Simulation summary

DFT (r2SCAN) gives the (001) surface of parkerite (Bi₂Ni₃S₂) (no spin) an electron work function of 4.5 eV.
DFT (r2SCAN) predicts that the (011̄2) surface of delafossite CuN₂Ta has a surface formation energy of 0.9 J/m².
r2SCAN gives Nb-doped MoSe₂ (10^20.3 cm⁻³) grown at 700 °C with an anion share of 0.85 (remark: in holes, at the solubility limit) a log10 of the doping limit in cm⁻³ of 20.54.
HSE06, with the vacuum from r2SCAN+rVV10 gives the (110) surface of Pb2MgTeO6 (Fm-3m) an ionization energy (HSE06) of 6.99 eV and an E_vac − EC (HSE06) of 2.82 eV.
hybrid DFT (HSE06) gives rhombohedral LaO₂Tl (R3̄m) a computed electronic band gap of 2.8 eV.
DFT (r2SCAN) gives orthorhombic Ag₂Cs₂S₄Sn (Pccm) a ΔEf of -0.8 eV/atom.
DD-RSH-CAM gives KSbO3 (R-3) (atoms: as cut) a computed fundamental gap at the DD-RSH-CAM level of 6.50 eV.
RPBE gives the (001) surface of WIr2 (Cmcm) an E_ads(N) from RPBE of -0.97 eV, an E_ads(O) from RPBE of -0.51 eV and a RPBE adsorption energy difference E_ads(N) − E_ads(O) of -0.46 eV.